DFT results

[HSE06-D3(BJ)//r²SCAN+rVV10] amorphous SiO₂ with 4.1×10¹⁴ OH/cm², reaction Ru(PhEt)(Et-chd) → Ru(PhEt)* + Et-chd (Ru(PhEt)(Et-chd) = (1-ethyl-1,4-cyclohexadiene)(ethylbenzene)ruthenium) at a full inhibitor layer of bis(dimethylamino)dimethylsilane (bound by SiMe2(NMe2)2 + H* → SiC4H12N* + C2H7N; 2.1 per nm²), A = 1.45 nm² per cell (remark: not checked against measurements; a spectator ligand has slipped on or left its metal; one patch of a glass that a learned potential made; other bonds change too; the slab has a lower form): reaction energy from the separated reactants to the separated products = 2.32 eV
[HISS] interstitial F in amorphous In-Zn oxide (In:Zn = 1:2), at a site where it rests at charge -1 as a fluoride ion, with F bonded to In at 2.16 Å, In at 2.23 Å, Fermi level at the conduction band minimum, against ½F2 (remark: a learned potential made the glass; not checked against measurements; one site in one model): ΔE_f (charge -1) = -3.77 eV
[r²SCAN-D4//PBE0-D3(BJ)] the gas-phase reaction IrI3 + SiH4 → IrHI2 + SiH3I (remark: not checked against measurements; a ground state's spin is unsure): enthalpy change of the reaction at 298 K = -32.4 kJ mol⁻¹
[LAK on r²SCAN geometries] P-substituted SiGe (F-43m, 3.12% P occupancy on the Ge site, 7.3×10²⁰ cm⁻³), ordered alloy, periodically repeated neutral dopants, lattice constants fixed at the undoped r2SCAN values, no SOC (remark: the same calculation in HSE06 missed its lab check): optical mass for the same number of electrons added to the frozen bands of the undoped host = 0.376 m₀, bare plasma energy for the same number of electrons in the rigid bands of the undoped host = 1.64 eV